Computed values

Cd₂SnZn₂Te₅ (Imm2) was studied in DFT (r2SCAN), where its mean electron effective mass equals 0.26 electron masses.